* BaPd2Zn (R-3m): optB88-vdW N(E) within ~0.2 eV of EF 0.389 states/eV per atom, average band velocity magnitude at EF 6.154 10⁵ m/s
* VWS₃Se (P3m1): rVV10 formation energy per atom -0.9 eV per atom
* YAu2Ge2 (I4/mmm), at 3 GPa: HSEsol calculated bandgap energy 0.0 eV
* BeCdZn₂Te₄ (R3m): DFT-PBEsol (remark: without LO-TO splitting) highest Γ-point phonon frequency 468 cm⁻¹
* ordered GeS₀.₂Te₀.₈ (R3̄m): MACE-MPA-0 (machine-learned potential) bulk modulus B0 52 GPa
* hcp Co, -1% uniaxial strain along [1-100]: DFT-r2SCAN net magnetic moment μ 1.7 μ_B/atom [experiment: unstrained Co (P63/mmc): saturation moment per atom 1.72 μB (bulk)]
* NbMoGe4 (C2/m): DFT-PBEsol longitudinal wave speed cL in a polycrystal 6.292 km/s, transverse sound velocity vt of the polycrystalline aggregate 3.897 km/s, θD^el 514.3 K
* Li2O (Fm-3m): DFT-HSE06 cell length a 4.566 Å, volumetric mass density 2.084 g/cm^3, average nearest-neighbor distance 1.977 Å, avg. distance from Li to its 4 NNs 1.977 Å [experiment: a = 4.619 Å (antifluorite), density 2.01 g/cm³ (288 to 293 K)]
* TaW₂Mo₂C₅ (P3m1): r2SCAN+SOC calculated bandgap energy 0.0 eV
* BaSrPdAg (Amm2), +2% biaxial strain in the (001) plane: DFT-HSE06 lowest zone-center optical phonon frequency (negative if imaginary) 55.89 cm⁻¹
* KLaO2 (P63/mmc): DFT (LDA) ⟨ε∞⟩ 3.744, direction-averaged n(0) 1.935, Δn (ne − no) -0.208
* NbVAl₂ (I4/mmm): DFT-r2SCAN lowest zone-center optical phonon frequency (negative if imaginary) 184.5 cm⁻¹
* TiCu₂ (P4/nmm): DFT (LDA) N(E) within ~0.2 eV of EF 0.483 states/eV per atom
* Fr2Se3 (Cmc21): DFT-PBEsol formation energy per atom -0.8 eV per atom
* MnFe2 (Cmcm), +2.4% biaxial strain in the (100) plane: DFT-PBEsol lowest zone-center optical phonon frequency (negative if imaginary) 160.8 cm⁻¹
* Rb₅CuSb₂ (R3̄m), on the lattice of K5CuSb2: DFT-r2SCAN calculated bandgap energy 1.5 eV